Computed values

[WC] D03 Fe3Ga, point defect Ge_Ga, 1 in 8: D(E) averaged from about 0.4 eV below to about 0.4 eV above E_F = 1.002 states/eV per atom, spin polarisation near the Fermi level = -34.14 %, total spin magnetic moment of the cell = 49.25 μ_B, largest on-site spin moment = 2.451 μ_B
[DFT-PBEsol] Ta4FeRh (space group P4/mcc): lowest zone-center optical phonon frequency (negative if imaginary) = 75.46 cm^-1
[DFT-PBEsol] TaNbSi2P2 (space group P4mm), neutral point defect V_P (next to 1 Nb, 4 P and 4 Ta), 24-atom cell: D(E) averaged from about 0.4 eV below to about 0.4 eV above E_F = 0.263 states/eV per atom
[M06] Ag4CdHgBr8 (space group Amm2): calculated energy band gap = 3.2 eV
[DFT-PBEsol] TiFePt2 (space group P4/mmm), neutral point defect V_Fe, 32-atom cell: D(E) averaged from about 0.4 eV below to about 0.4 eV above E_F = 0.562 states/eV per atom, spin polarisation near the Fermi level = -64.26 %, total spin magnetic moment of the cell = 12.78 μ_B, largest on-site spin moment = 2.405 μ_B
[DFT (LDA)] Ga4AlAs4Sb (space group R3m), neutral As vacancy (site 2 of 4), 30-atom cell, from the pure elements (remark: doubtful: it includes the strain energy of another functional's geometry): energy of formation = 4.1 eV
[PET-OMAD-S (machine-learned potential)] Ta3V2C5 (space group I4/mmm): lowest zone-center optical phonon frequency (negative if imaginary) = 80.22 cm^-1
[LAK] LaPt4Pd (space group P6/mmm) (remark: doubtful: it includes the strain energy of another functional's geometry): formation energy = -0.8 eV/atom